| Compound | Space group | Theory | Net moment [μB per atom] |
|---|---|---|---|
| Zr2Br3Cl3 | P-62m | r2SCAN+rVV10 | 0.00 |
| Hg16Pb7Se5 | P4/mmm | r²SCAN | 0.00 |
| AuAl | Pnma | r2SCAN+rVV10 | 0.00 |
| K4SeS | P4/mmm | r²SCAN | 0.00 |
| ZrTi2O2 | Cmmm | r²SCAN | 0.00 |
| NH4NaI2 | F-43m | r2SCAN+rVV10 | 0.00 |
| B2 common salt | Pm-3m | r²SCAN | 0.00 |
| Ca3Pb | Pm-3m | r2SCAN+rVV10 | 0.00 |
| LiYPd2Bi2 | P63/mmc | r²SCAN | 0.00 |
| CsPb2S2F | Imm2 | r²SCAN | 0.00 |
| Ca3PN | R-3c | r2SCAN+rVV10 | 0.00 |
| layered perovskite strontium pyroniobate | Cmc21 | r²SCAN | 0.00 |
| AgTi2Si2N5 | P-3m1 | r2SCAN+rVV10 | 0.00 |
| IrAl3 | P63/mmc | r²SCAN | 0.00 |
| Ca2ThS3 | P-3m1 | GGA-PBEsol | 0.00 |
| Ba4SnS5 | I4/mmm | HSE06 | 0.00 |
| LiMgNiSb | F-43m | r²SCAN | 0.00 |
| TlInCl2 | Pmmn | r2SCAN+rVV10 | 0.00 |
| Na2MgPdH6 | Fm-3m | GGA-PBEsol | 0.00 |
| PtAuAl4 | R-3m | r²SCAN | 0.00 |
| MoTc2Si | Fm-3m | r²SCAN | 0.00 |
| CuGaSi2As4 | I-42m | r²SCAN | 0.00 |
| Nb2CN | P-6m2 | GGA-PBEsol | 0.00 |
| B-Nb2O5 | C2/c | r²SCAN | 0.00 |